Calculated properties

HSE06 gives the (10-10) surface of Zr3FeAl3Si2 [P-62m] (11.4 Å film) (remark: doubtful: it includes the strain energy of another functional's geometry) a surface formation energy of 1.57 J/m^2.
HSE06 predicts that the (100) surface of V5Mo2 [C2/m] (9.0 Å film) (remark: doubtful: it includes the strain energy of another functional's geometry) has a surface formation energy of 3.09 J/m^2.